Q: What does DFT-PBEsol give for Ba2HfZrO6 in Fm-3m (-3% biaxial strain in the (001) plane, other dimensions held)?
A: The mean distance to the nearest neighbour is 2.198 Å, the shortest distance from Ba to its first shell of neighbours is 2.862 Å and the longest distance from Ba to its first shell of neighbours is 2.907 Å.

Q: What does Stillinger-Weber (force field) give for the cadmium zinc telluride Cd2ZnTe3 in P3m1, trigonal?
A: The bulk modulus is 47 GPa.